Simulation summary

crystal of SnS with lithium doping of 10^20.2 per cm³, thermally annealed at 275 °C following 400 °C growth at anion share 1 under hydrogen at 10^−2.5 bar by VASP (PBEsol with hybrid band edges) (remark: hydrogen from H2 or its compound with the anion, whichever gives it the lower chemical potential) -> log10 hole carrier concentration (cm-3) 20.19, E_A − E_V 0.00139 eV, log₁₀ of the solubility C_sol in cm⁻³ 19.73, chemical-potential supersaturation 0.159 eV
SnSe with 10^20.4 sodium dopant atoms per cubic centimetre, synthesized at 600 °C with the anion share set to 1 by VASP (PBEsol with hybrid band edges) -> log10 hole carrier concentration (cm-3) 20.40, E_A − E_V 0.00163 eV, log₁₀ of the concentration of compensating charges in cm⁻³ 17.69, chemical-potential supersaturation 0.0655 eV
WS2 with 10^20.27 niobium dopant atoms per cubic centimetre, synthesized at 900 °C with the anion share set to 0.4 by our DFT code (r2SCAN) -> log10 hole carrier concentration (cm-3) 20.27, E_A − E_V 0.110 eV, log₁₀ of the solubility C_sol in cm⁻³ 20.47, chemical-potential supersaturation -0.117 eV
BP with 10^18.43 beryllium dopant atoms per cubic centimetre, synthesized at 1100 °C with the anion share set to 0.5 by VASP (PBEsol with hybrid band edges) -> log10 hole carrier concentration (cm-3) 18.16, log₁₀ of the solubility C_sol in cm⁻³ 18.90, chemical-potential supersaturation -0.250 eV
gallium-doped Si–20% Ge alloy grown at 900 °C with a dopant concentration of 10^20 cm⁻³ by VASP (PBEsol) -> log10 hole carrier concentration (cm-3) 20.00, E_A − E_V 0.0306 eV, log₁₀ of the solubility C_sol in cm⁻³ 20.25, chemical-potential supersaturation -0.0910 eV
magnesium-doped CuGaO2 with a dopant concentration of 10^19.65 cm⁻³, grown at 600 °C with anion and copper shares of 0.6 and 1 respectively by our DFT code (r2SCAN) -> log10 hole carrier concentration (cm-3) 18.90, E_A − E_V 0.452 eV, chemical-potential supersaturation -0.658 eV
crystal of germanium grown at 900 °C with gallium impurities at a density of 10^20.55 cm⁻³ by VASP (PBEsol) -> log10 hole carrier concentration (cm-3) 20.55, E_A − E_V 0.00790 eV
GaAs with 10^18.4 zinc dopant atoms per cubic centimetre, synthesized at 750 °C with the anion share set to 0.55 by our DFT code (r2SCAN) -> log10 hole carrier concentration (cm-3) 18.40, E_A − E_V 0.0222 eV, chemical-potential supersaturation -0.962 eV
MoSe2 with 10^19.8 niobium dopant atoms per cubic centimetre, synthesized at 1100 °C with the anion share set to 0.76 by VASP (PBEsol with hybrid band edges) -> log10 hole carrier concentration (cm-3) 18.83, log₁₀ of the solubility C_sol in cm⁻³ 20.77, chemical-potential supersaturation -0.672 eV
GaAs with 10^20.1 mercury dopant atoms per cubic centimetre, synthesized at 550 °C with the anion share set to 0.42 by VASP (PBEsol) -> log10 hole carrier concentration (cm-3) 20.10, chemical-potential supersaturation 0.824 eV
Al-doped 4H-SiC (N_Al = 10^17.2 cm⁻³, T_growth = 1200 °C, anion share = 1) by HSE06 defect energies in mass action -> log10 hole carrier concentration (cm-3) 16.52, chemical-potential supersaturation -0.779 eV
Si, doped with 10^19.8 cm⁻³ Ga, grown at 1200 °C by our DFT code (r2SCAN) -> log10 hole carrier concentration (cm-3) 19.80, chemical-potential supersaturation -0.358 eV